{"formula": "Sc4SnS3", "sg": "Cmmm, No. 65", "xc": "r²SCAN+SOC", "density of states within about 0.4 eV of the Fermi level [states/eV per atom]": 0.440}
{"formula": "SrNi2In2", "case": "(001) film, about 10 Å thick (on the ordered crystal's own axes), with Sn for the outermost In", "xc": "r2SCAN meta-GGA", "work function [eV]": 4.53}
{"formula": "CaLa13Zr2", "sg": "Amm2, No. 38", "case": "middle pair", "xc": "DFT (PBEsol)", "density of states within about 0.4 eV of the Fermi level [states/eV per atom]": 1.485}
{"formula": "NaZnP", "sg": "P63/mmc", "xc": "r2SCAN meta-GGA", "lattice constant a [Å]": 4.006, "lattice constant c [Å]": 8.582}
{"formula": "LiAuP2", "sg": "C2/m, No. 12", "case": "(010) surface plane, 8.0 Å film", "xc": "HSEsol", "theoretical band gap [eV]": 0.00}
{"formula": "ordered GaTe0.5S0.5", "case": "neutral S vacancy (VS) in a sheet, 32-atom cell", "xc": "DFT-LDA", "electron affinity [eV]": 4.73}
{"formula": "Ti2NbAl3", "sg": "P-3m1", "xc": "r2SCAN meta-GGA", "lattice constant a [Å]": 4.531, "lattice constant c [Å]": 5.503}
{"formula": "Mg3S2Se", "sg": "Immm, No. 71", "case": "(100) surface plane, 9.3 Å film", "xc": "MS-PBEl", "ionization potential [eV]": 4.95}
{"formula": "MgRuGa", "sg": "I4mm, No. 107", "xc": "PET-MAD-S 1.6 (machine-learned potential)", "volume [Å³/atom]": 15.3}
{"formula": "NbMo6", "sg": "R-3m", "xc": "MACE-MPA-0 (machine-learned potential)", "shear modulus (Hill average) [GPa]": 108.4, "Young's modulus (Hill average) [GPa]": 291.1, "elastic constant C11 [GPa]": 443.2, "elastic constant C12 [GPa]": 227.1, "elastic constant C13 [GPa]": 253.5, "elastic constant C33 [GPa]": 419.5}
{"formula": "Cr3Mn3Te8", "sg": "R-3m, No. 166", "case": "substitutional Fe on the Mn site (FeMn) (6-fold site), 1 in 6", "xc": "r²SCAN+rVV10", "substitution energy [eV]": 1.36}
{"formula": "Sc2NiAl4Si2", "sg": "I4/mmm, No. 139", "case": "(001) surface plane, 9.3 Å film", "xc": "vdW-DF3-opt2", "work function [eV]": 3.50}
{"formula": "Ga6Te5Se", "case": "2D sheet", "xc": "r2SCAN meta-GGA", "remark": "doubtful", "ionization potential [eV]": 5.30}
{"formula": "W2S3Se", "sg": "R3m", "xc": "PET-MAD-S 1.6+D3(BJ) (machine-learned potential)", "bulk modulus [GPa]": 65}
{"formula": "Ag2CuSbS4", "sg": "I-42m, No. 121", "case": "substitutional P on the S site (PS), 1 in 16", "xc": "DFT (PBEsol)", "density of states within about 0.4 eV of the Fermi level [states/eV per atom]": 0.317}
{"formula": "Sr2ZnTeO6", "sg": "C2/m, No. 12", "case": "substitutional Sb on the Zn site (SbZn), 1 in 4", "xc": "DFT (PBEsol)", "substitution energy [eV]": 2.26}